tetragonal Ba3HfNb2O9 in P4/mmm, No. 123
functional: MACE-MPA-0 (machine-learned potential)
isotropic shear modulus μ (Hill approximation): 78.26 GPa
polycrystalline Young's modulus (Hill): 201.2 GPa
ν_VRH: 0.286
longitudinal wave speed c_L in a polycrystal: 6.097 km/s
v_t (polycrystal): 3.340 km/s
Debye temperature (elastic): 454.4 K